Computed values

crystal & symmetry & functional & remark & E$_{mix}$ (ref. Ca$_2$RuGa$_3$ and Li$_2$RuGa$_3$, both R-3m) [meV per atom] \\
\hline
Li3CaRu2Ga6 & R3m & optB88-vdW & doubtful: it includes the strain energy of another functional's geometry & 3.000 \\